Computed values

rev-vdW-DF2 predicts that conversion of the ring substituent C(C)(CH2) to C(C)(CH) in adsorbed cyclo[C(C(C)(CH2))CHCHCCHCH] by O*, with formation of OH*, on Ru(10-11) (remark: this method missed its lab check) has an E_act vs. separately adsorbed reactants of 1.72 eV.
rev-vdW-DF2 predicts that the reaction Mo(acac)2* + O* → Mo(acac)* + CH3C(O)2CHC(CH3)O* on Mo(321) (acac: acetylacetonate) (remark: this method missed its lab check; a much lower path may exist; only an estimate, as no saddle converged) has an E_act vs. separately adsorbed reactants of 2.46 eV.
rev-vdW-DF2 predicts that the reaction CHCHCHC* + O* → CCHCHC* + OH* on Rh(211) (remark: this method missed its lab check) has an E_act vs. separately adsorbed reactants of 1.12 eV.
optB88-vdW//rev-vdW-DF2 predicts that the reaction Ir(CH2CHCHCH2)(Cp)* + O* → Ir(cyclo[CCHCHCHCH])(CH2CHCHCH2)* + OH* on Ir(111) (remark: the same calculation in rev-vdW-DF2 missed its lab check; a lower path, on which other bonds change too, may exist) has an E_act vs. separately adsorbed reactants of 0.76 eV.